optB88-vdW//rev-vdW-DF2 gives CH<sub>3</sub>C(CH<sub>2</sub>)C(CH<sub>3</sub>)CHO(ads) → CH<sub>3</sub>C(CH)C(CH<sub>3</sub>)CHO(ads) + H(ads) on the Ru(10-15) surface (remark: the same calculation in rev-vdW-DF2 missed its lab check) a barrier height from the adsorbed reactant to the transition state of 0.99 eV.
r²SCAN+rVV10//rev-vdW-DF2 gives the reaction Ir(chd)* → Ir(cyclo[CH2CHCHCHCHCH])* + H* on Ir(211) (chd: 1,3-cyclohexadiene) (remark: the same calculation in rev-vdW-DF2 missed its lab check; the barrier may be far too high, as the path may not begin at the reactant's lowest pose) a barrier height from the adsorbed reactant to the transition state of 0.67 eV.
r²SCAN+rVV10//rev-vdW-DF2 predicts that the reaction BOC(CH3)(CHC(CH3)(O))* → acac* + B* on Mo(321) (acac: acetylacetonate) (remark: the same calculation in rev-vdW-DF2 missed its lab check) has a barrier height from the adsorbed reactant to the transition state of 0.54 eV.
rev-vdW-DF2 gives the reaction RhCp(CO)2* → RhCp(CO)* + CO* on Rh(111) (remark: this method missed its lab check; it probably has a faster way to split) a barrier height from the adsorbed reactant to the transition state of 0.05 eV and a TS energy vs. gas-phase reactant of -3.12 eV.